1. cubic ScNi₄Zn (F-43m): N12 density of states within about 0.2 eV of the Fermi level 0.627 states/eV per atom